Relaxed structures from a DFT study of Ag at the coincidence interface of Mo(110) with Ta-terminated WC-type TaN(0001)

They can include metastable forms and reference structures, such as a clean host or a free molecule. Learned potentials proposed many of the starting structures, and made any amorphous part.

A slab (AgMo90N42Ta56), relaxed in r2SCAN with the first 43 atoms held:
189
Lattice="0 7.7175 0 -13.6428 0 0 0 0 35.09" pbc="T T F"
N -2.921 0.584 13.675
N -5.828 1.098 13.682
N -8.746 1.564 13.696
N -11.68 2.104 13.707
N -0.978 2.755 13.675
N -3.889 3.339 13.678
N -6.8 3.826 13.684
N -9.723 4.302 13.704
N -12.662 4.89 13.697
N -1.952 5.534 13.675
N -4.857 6.083 13.681
N -7.773 6.551 13.688
N -10.701 7.053 13.709
N 0 7.683 13.682
Ta -1.297 1.133 15.141
Ta -12.984 3.204 15.148
Ta -2.275 3.939 15.149
Ta -0.32 6.031 15.143
Ta -11.999 0.39 15.154
Ta -4.219 1.757 15.163
Ta -7.124 2.152 15.162
Ta -10.029 2.562 15.171
Ta -5.192 4.478 15.163
Ta -8.088 4.849 15.164
Ta -11.01 5.319 15.166
Ta -3.247 6.723 15.158
Ta -6.16 7.177 15.162
Ta -9.056 7.554 15.168
Mo -5.319 0.777 17.499
Mo -13.533 0.854 17.535
Mo -8.064 0.914 17.482
Mo -10.793 0.975 17.549
Mo -6.231 3.389 17.485
Mo -0.805 3.413 17.541
Mo -8.98 3.528 17.492
Mo -4.416 5.9 17.528
Mo -7.147 6.01 17.481
Mo -9.89 6.125 17.516
Mo -2.626 0.784 17.587
Mo -3.522 3.332 17.566
Mo -11.696 3.512 17.573
Mo -12.614 6.034 17.56
Mo -1.721 5.962 17.573
Ta -12.003 0.514 6.506
Ta -1.284 1.071 6.501
Ta -4.21 1.624 6.5
Ta -7.134 2.171 6.505
Ta -10.056 2.718 6.508
Ta -12.978 3.272 6.504
Ta -2.26 3.829 6.5
Ta -5.185 4.379 6.502
Ta -8.108 4.925 6.506
Ta -11.029 5.474 6.507
Ta -0.309 6.03 6.503
Ta -3.235 6.586 6.5
Ta -6.16 7.134 6.503
Ta -9.082 7.68 6.507
N -2.911 0.524 7.968
N -5.835 1.071 7.971
N -8.758 1.614 7.976
N -11.68 2.165 7.975
N -0.961 2.725 7.97
N -3.886 3.28 7.968
N -6.809 3.824 7.972
N -9.732 4.369 7.977
N -12.655 4.924 7.974
N -1.936 5.484 7.968
N -4.86 6.035 7.969
N -7.784 6.577 7.974
N -10.706 7.125 7.976
N -13.629 7.683 7.971
Ta -12.007 0.506 9.383
Ta -1.288 1.07 9.376
Ta -4.213 1.625 9.376
Ta -7.136 2.166 9.381
Ta -10.059 2.708 9.386
Ta -12.982 3.266 9.381
Ta -2.263 3.829 9.376
Ta -5.187 4.379 9.378
Ta -8.111 4.918 9.383
Ta -11.033 5.465 9.385
Ta -0.314 6.027 9.379
Ta -3.238 6.587 9.376
Ta -6.162 7.132 9.379
Ta -9.085 7.671 9.385
N -2.913 0.534 10.819
N -5.835 1.074 10.823
N -8.758 1.602 10.832
N -11.682 2.153 10.831
N -0.964 2.729 10.821
N -3.887 3.29 10.819
N -6.809 3.822 10.825
N -9.733 4.354 10.833
N -12.657 4.916 10.827
N -1.939 5.491 10.819
N -4.861 6.042 10.821
N -7.783 6.57 10.829
N -10.707 7.111 10.833
N -13.632 7.681 10.823
Ta -12.009 0.488 12.272
Ta -1.292 1.083 12.262
Ta -4.215 1.648 12.265
Ta -7.134 2.166 12.27
Ta -10.059 2.683 12.277
Ta -12.984 3.258 12.269
Ta -2.267 3.85 12.262
Ta -5.187 4.398 12.267
Ta -8.109 4.907 12.272
Ta -11.034 5.441 12.276
Ta -0.317 6.03 12.265
Ta -3.241 6.611 12.264
Ta -6.16 7.142 12.268
Ta -9.084 7.651 12.275
Mo -4.435 2.129 19.748
Mo -9.877 2.176 19.735
Mo -7.156 2.156 19.709
Mo -8.062 4.739 19.713
Mo -5.342 4.708 19.731
Mo -10.79 4.75 19.747
Mo -8.969 7.319 19.721
Mo -6.249 7.289 19.716
Mo -1.694 2.133 19.785
Mo -12.619 2.169 19.781
Mo -13.527 4.729 19.797
Mo -2.606 4.699 19.77
Mo -11.706 7.321 19.762
Mo -3.522 7.27 19.76
Mo -0.788 7.289 19.798
Mo -13.52 0.867 21.992
Mo -10.788 0.878 21.976
Mo -8.066 0.875 21.956
Mo -5.344 0.86 21.964
Mo -2.618 0.862 21.99
Mo -11.695 3.445 21.984
Mo -8.973 3.45 21.961
Mo -6.252 3.437 21.958
Mo -3.527 3.431 21.983
Mo -0.793 3.44 21.994
Mo -12.605 6.013 21.99
Mo -9.88 6.025 21.967
Mo -7.16 6.015 21.955
Mo -4.436 6.002 21.973
Mo -1.707 6.01 21.994
Mo -12.61 2.156 24.215
Mo -9.881 2.16 24.205
Mo -7.155 2.161 24.2
Mo -4.432 2.158 24.207
Mo -1.701 2.156 24.215
Mo -13.519 4.726 24.216
Mo -10.789 4.73 24.21
Mo -8.061 4.731 24.198
Mo -5.34 4.732 24.203
Mo -2.611 4.727 24.215
Mo -11.7 7.302 24.21
Mo -8.97 7.305 24.199
Mo -6.248 7.304 24.201
Mo -3.522 7.302 24.212
Mo -0.789 7.3 24.215
Mo -13.53 0.853 26.43
Mo -10.787 0.872 26.446
Mo -8.068 0.883 26.444
Mo -5.342 0.871 26.448
Mo -2.612 0.867 26.448
Mo -8.97 3.446 26.447
Mo -6.248 3.446 26.443
Mo -3.522 3.441 26.45
Mo -9.869 6.034 26.421
Mo -7.155 6.021 26.439
Mo -4.429 6.016 26.45
Mo -11.698 3.444 26.458
Mo -0.79 3.443 26.456
Mo -12.609 6.015 26.45
Mo -1.696 6.005 26.455
Mo -12.634 2.123 28.567
Mo -9.876 2.159 28.614
Mo -7.159 2.167 28.581
Mo -4.428 2.166 28.577
Mo -1.699 2.158 28.581
Mo -13.523 4.726 28.618
Mo -8.061 4.734 28.576
Mo -5.337 4.733 28.576
Mo -2.603 4.727 28.585
Mo -10.767 4.762 28.566
Mo -11.698 7.3 28.58
Mo -8.971 7.313 28.567
Mo -6.248 7.312 28.574
Mo -3.516 7.303 28.577
Mo -0.787 7.292 28.571
Ag -11.684 3.431 30.784
